{"compound": "InAl2As3", "space_group": "No. 156", "system": "neutral missing Al atom (site 4 of 4), 36-site supercell, all Δμ = 0 relative to the elemental phases", "method": "HSE06", "remark": "doubtful: it includes the strain energy of another functional's geometry", "defect formation energy [eV]": 3.71}
{"compound": "La2Ir4CoAs3", "space_group": "No. 115", "method": "PBEsol+DMFT", "largest long-lived d-shell local moment in the paramagnetic state [μ_B]": 1.406, "largest instantaneous d-electron local moment [μ_B]": 1.798}
{"compound": "Y5GaGe3", "space_group": "No. 8", "method": "r2SCAN+D3(BJ)-ATM", "electronic DOS in a window of about ±0.4 eV centered on the Fermi energy [states/eV per atom]": 0.631, "mixing energy relative to Y5Ga4 and Y5Ge4 in the C2/m structure [meV/atom]": -19.48}
{"compound": "Bi2O2ClBr", "system": "neutral Br-on-Cl antisite in a sheet, under -2% of biaxial strain in its plane, 24-atom cell", "method": "GGA-PBEsol", "CBM depth below vacuum [eV]": 4.48}
{"compound": "SrMnZrN3", "system": "(110) film, about 9 Å thick (on the ordered crystal's own axes)", "method": "HSE06", "remark": "doubtful: this k-mesh is coarse for a metal", "E_vac − E_VBM [eV]": 3.26}
{"compound": "MoAl5", "space_group": "No. 15", "system": "Sn at the Mo position, 1/6 substitution", "method": "GGA-PBEsol", "substitutional energy [eV]": 3.74}
{"compound": "NaCoF3(100)", "space_group": "No. 62", "system": "5.6 Å thick film", "method": "r2SCAN+rVV10", "remark": "not the ground state", "CBM depth below vacuum [eV]": 3.44}
{"compound": "SnGeS2Se2", "space_group": "P21/m", "system": "sheet, 4 layers", "method": "rev-vdW-DF2", "E_vac − E_VBM [eV]": 5.92}
{"compound": "CaLa2Ir", "space_group": "R-3m", "method": "HSE06", "calculated E_g [eV]": 0.00}
{"compound": "YLuW2N6", "space_group": "No. 15", "method": "HSE06", "ρ [g/cm³]": 7.774, "⟨d_NN⟩ [Å]": 1.911, "a [Å]": 11.18, "lattice parameter b [Å]": 9.510, "lattice parameter c [Å]": 6.254, "β (conventional cell) [degrees]": 113.1}
{"compound": "rhombohedral GST-427", "system": "Bi at the Te position (site 4 of 4), 1/28 substitution", "method": "rVV10", "substitutional energy [eV]": 0.97}
{"compound": "Be6Mn8Si6O24SeS", "space_group": "P23", "method": "HSE06", "remark": "not the ground state", "ρ [g/cm³]": 3.336, "⟨d_NN⟩ [Å]": 1.744, "a [Å]": 8.320, "mean S–neighbor distance (4 nearest neighbors) [Å]": 2.485, "mean Se–neighbor distance (4 nearest neighbors) [Å]": 2.548}